Crystal & Method & Remark & Spread (σ) between samples of the long-range migration energy barrier from the most stable site, charge +2 [eV] \\
\hline
oxygen vacancy in 2:1:1 amorphous In-Ga-Zn oxide (In:Ga:Zn cation ratio) & DFT-HSE06 & a learned potential made the glass; not checked against measurements & 0.18 \\